According to PET-OMat-S (machine-learned potential), tetragonal Co8Nb3Ti (space group P-4m2, tetragonal) has a lowest optical phonon at the zone centre (negative if imaginary) of 24.25 cm⁻¹.
According to MACE-MPA-0 (machine-learned potential), PbMgS2 (space group R3m) has a lowest optical phonon at the zone centre (negative if imaginary) of 36.48 cm⁻¹.
According to GFN1-xTB (tight binding), trigonal WSSe (space group P-3m1, trigonal) (+0.75% [11-20] uniaxial strain) has a lowest optical phonon at the zone centre (negative if imaginary) of 22.99 cm⁻¹.
At the PBEsol level, rhombohedral PtRh (space group R-3m, rhombohedral) (strained +2.4% in shear between [1-100] and [11-20]) shows a lowest optical phonon at the zone centre (negative if imaginary) of 123.0 cm⁻¹.